| Formula | Space group | Case | Functional | Remark | Surface energy [J/m2] |
|---|---|---|---|---|---|
| LiBaGaP2 | C2/m | (100) facet, 5.4 Å thick | PET-OMAD-S+D3(BJ) (machine-learned potential) | - | 1.2 |
| In4P3As | R3m | (11-20) facet, 6.3 Å thick | GGA-PBEsol | - | 0.7 |
| Ca2Pd | P-62m | (10-10) surface, 20.5 Å film | r2SCAN meta-GGA | - | 0.5 |
| MoNiCu | P-6m2 | (11-20) facet, 4.1 Å thick | EAM (force field) | - | 1.6 |
| Ag3Cu4 | I4/mmm | (100) facet, 4.2 Å thick | DFT-LDA | doubtful: it includes the strain energy of another functional's geometry | 1.9 |
| Zr3NbC2N2 | R-3m | (11-20) facet, 8.1 Å thick | GGA-PBEsol | - | 3.2 |
| Cu2CdSiS4 | I-42m | (100) surface, 8.1 Å film | GGA-PBEsol | - | 0.9 |
| TaPt4 | I4/m | (101) facet, 13.3 Å thick | GGA-PBEsol | - | 2.5 |